{"formula": "HfI2Br", "sg": "Amm2", "xc": "PBE0", "calculated smallest direct gap [eV]": 1.72, "volumetric mass density [g/cm3]": 4.77}